First-principles data

| formula | symmetry | system | theory | remark | result |
|---|---|---|---|---|---|
| baddeleyite-type HfO2 | - | Lu_Hf–Ti_Hf complex, charge +1, spin 1, about C1 symmetry, nucleus: O with 3 Hf at 2.03 to 2.16 Å, 4.04 Å from the atom with the most spin | DD-PBE0 on HSE06 geometries | - | ¹⁷O A_iso -6.42 MHz; ¹⁷O dipolar hyperfine coupling T (A∥ = a_iso + 2T) -6.29 MHz; eQV_zz/h at the ¹⁷O nucleus -1.56 MHz; integrated spin magnetization in the atom's Voronoi volume 0.076 electrons |
| corundum (Al2O3) | - | C_O–Hf_Al complex, charge 0, spin 1/2, about C1 symmetry, nucleus: O with 4 Al at 1.85 to 2.01 Å, 2.67 Å from the atom with the most spin | r2SCAN on HSE06 geometries | in a test radical the isotropic part was over 25% off the all-electron value | ¹⁷O A_iso -14.4 MHz; ¹⁷O dipolar hyperfine coupling T (A∥ = a_iso + 2T) -5.61 MHz |
| HfZrO4 | Pc | Si_Hf–W_Hf complex, polar orthorhombic phase, Hf and Zr in alternate (001) planes, charge 0, spin 1, about C1 symmetry, nucleus: O with 1 W at 2.08 Å, 2 Zr at 2.15 to 2.23 Å and 1 Hf at 2.24 Å, 2.08 Å from the atom with the most spin | PBEsol on HSE06 geometries | - | ¹⁷O A_iso 1.94 MHz; ¹⁷O dipolar hyperfine coupling T (A∥ = a_iso + 2T) 1.83 MHz; integrated spin magnetization in the atom's Voronoi volume 0.068 electrons |